## hafnium orthosilicate (HfSiO4) in I41/amd, #141, point defect Pb_Hf
r²SCAN with HSE06 band edges results
remark: spin-orbit coupling matters here, and is left out; may be too deep; a charge may not be stable; the host's gap may be too narrow
(0/−) charge transition level above the VBM: 3.54 eV
(0/−) charge transition level below the CBM: 3.71 eV
(−/2−) charge transition level above the VBM: 3.69 eV
(−/2−) charge transition level below the CBM: 3.55 eV

## α-aluminium oxide in R-3c, #167, point defect Ta_i, N↑ − N↓ equivalent to 2 μB at q = +1 and 1 μB at q = 0
r²SCAN results
remark: this method missed its lab check
(+/0) charge transition level above the VBM: 6.17 eV
(+/0) charge transition level below the CBM: 0.99 eV

## zinc-blende gallium(III) arsenide, (N_As–Vac_As) defect complex, N↑ − N↓ equivalent to 0 μB at q = +3 and 1 μB at q = +2
HSE results
remark: one charge is never the lowest (negative U)
(3+/2+) charge transition level above the VBM: 0.27 eV
(3+/2+) charge transition level below the CBM: 1.08 eV

## molybdenite (molybdenum(IV) sulfide) in P63/mmc, #194, point defect Re_Mo, N↑ − N↓ equivalent to 0 μB at q = +1 and 1 μB at q = 0
HISS results
remark: probably too deep; this method missed its lab check
(+/0) charge transition level above the VBM: 0.90 eV
(+/0) charge transition level below the CBM: 0.43 eV

## rutile germanium oxide, point defect Cu_Ge, N↑ − N↓ equivalent to 2 μB at q = -1 and 1 μB at q = -2
r²SCAN results
remark: this method missed its lab check
(−/2−) charge transition level above the VBM: 2.13 eV
(−/2−) charge transition level below the CBM: 0.37 eV

## BiSbTe3 in P2/m, #10, point defect Zn_Sb, ordered phase of the alloy
DD-RSH-CAM + a hydrogenic model with r²SCAN's band mass results
remark: an unsure finite-size correction; spin-orbit coupling matters here, and is left out; this method missed its lab check
(0/−) charge transition level above the VBM: 0.00 eV
(0/−) charge transition level below the CBM: 0.47 eV

## m-hafnium dioxide, (Ca_Hf–Vac_O) defect complex, O site type: 3 × Hf at mean 2.08 Å, spin polarization 0 μB at q = +2 and 1 μB at q = +1, metastable minimum used for q = +1
DD-r²SCAN results
remark: one charge is never the lowest (negative U)
(2+/+) charge transition level above the VBM: 4.30 eV
(2+/+) charge transition level below the CBM: 2.28 eV

## 4H-carborundum, (P_C–Sc_Si) defect complex, on the quasi-cubic site of C and the quasi-cubic site of Si, net spin 1 μB at charge +1 and 0 μB at charge 0
DD-r²SCAN results
(+/0) charge transition level above the VBM: 0.47 eV
(+/0) charge transition level below the CBM: 3.04 eV

## alpha-quartz silicon dioxide in P3221, #154, (C_O–Li_i) defect complex, net spin moment: 2 μB for charge +1, 1 μB for charge 0, metastable defect configuration for charge 0
HISS results
remark: the pair isn't bound at some charges; this method missed its lab check
(+/0) charge transition level above the VBM: 4.23 eV
(+/0) charge transition level below the CBM: 4.74 eV

## A-lanthanum(III) oxide, (Y_La–Vac_O) defect complex, most stable geometry for each charge state
r²SCAN results
remark: its two charges lie on unlike sites or axes; not checked against measurements
(2+/+) charge transition level above the VBM: 3.20 eV
pressure coefficient of the (+2/+1) charge transition level with respect to the valence band edge: 3 meV/GPa
pressure coefficient of E_C − ε(+2/+1): -1 meV/GPa

## wurtzite GaN in P63mc, In on Ga's site next to a vacancy of Ga, net spin 1 μB at charge -2 and 0 μB at charge -3
r²SCAN results
remark: this method missed its lab check
(2−/3−) charge transition level above the VBM: 1.78 eV
(2−/3−) charge transition level below the CBM: 0.59 eV

## Mg3CdTe4 in P-43m, #215, point defect Ir_Mg, ordered phase of the alloy
HSE results
remark: spin-orbit coupling matters here, and is left out; less sure for a partly filled d or f shell; a charge may not be stable; the host's gap may be too narrow
(2+/+) charge transition level above the VBM: 0.20 eV
(2+/+) charge transition level below the CBM: 2.56 eV

## interstitial W atom in hydrogenated amorphous carbon (a-C:H) containing 36 at.% H, energetically preferred site of each cell, arithmetic mean over cells
r²SCAN results
remark: not checked against measurements; the glass is a bond-switching model; an electronic state is unsure
(+/0) charge transition level above the VBM: 0.13 eV

## an extra Rh atom in amorphous TeO2, mean over cells' lowest sites
DD-PBE0 on r²SCAN geometries results
remark: not checked against measurements; a learned potential made the glass
(3+/+) charge transition level above the VBM: 1.92 eV
(+/−) charge transition level above the VBM: 2.43 eV

## InAl3P4 in P-43m, #215, point defect Rh_Al, ordered phase of the alloy
DD-RSH-CAM results
remark: less sure for a partly filled d or f shell; a charge may not be stable
(2+/+) charge transition level above the VBM: 0.12 eV
(2+/+) charge transition level below the CBM: 2.43 eV

## ZrSiO4 in I41/amd, Al on Si's site next to F on O's site, in its lowest form at each charge
HSEsol results
remark: not checked against measurements
(0/−) charge transition level above the VBM: 6.29 eV
pressure coefficient of the (0/-1) charge transition level with respect to the valence band edge: 30 meV/GPa
pressure coefficient of E_C − ε(0/-1): -5 meV/GPa

## c-elemental silicon, (Ge_Si–Pt_Si) defect complex, N↑ − N↓ equivalent to 1 μB at q = +1 and 0 μB at q = 0
DD-r²SCAN results
remark: the spin is unsure; the pair isn't bound at some charges
(+/0) charge transition level above the VBM: 0.40 eV
(+/0) charge transition level below the CBM: 0.75 eV

## HfZrO4 in P-1, interstitial Ti, an ordered alloy
HSE results
remark: a lower state may be missing; less sure for a partly filled d or f shell; a charge may not be stable; the host's gap may be too narrow; this method missed its lab check
(0/−) charge transition level above the VBM: 4.87 eV
(0/−) charge transition level below the CBM: 0.57 eV